Simulation summary

mBJ run on BaSrTi2O6 (barium strontium titanium oxide) (#160) finished: calculated band gap = 3.3 eV [experiment: Ba0.5Sr0.5TiO3 (alloy, Pm-3m): optical gap 3.05 eV (film, spin-coated at 5500 rpm on Si, annealed at 850 C, Tauc plot from reflectance)]